Simulation summary

Calculations on an O atom (bonded to 1 Ga and 2 Zn; 3.96 Å from the defect) at an O vacancy holding one H (charge +1; as H on metal; the missing O was bonded to 3 Ga; nearest metals Ga at 1.9 Å, Ga at 2.4 Å, Ga at 2.8 Å, Zn at 2.9 Å and Zn at 3.4 Å) in a-Ga-Zn-O (cation ratio Ga:Zn = 1:1) with LAK on r²SCAN geometries (remark: such values missed their lab check; a learned potential made the glass) yield a ¹⁷O C_Q of 4.69 MHz.